Calculated properties

Crystal & Theory & VBO (film − the substrate) [eV] & CBO (film − the substrate) [eV] \\
\hline
orthorhombic FeP2(101)/cubic BaSnO3(100) & r²SCAN+rVV10 with HSE06 band edges & 1.60 & 0.628 \\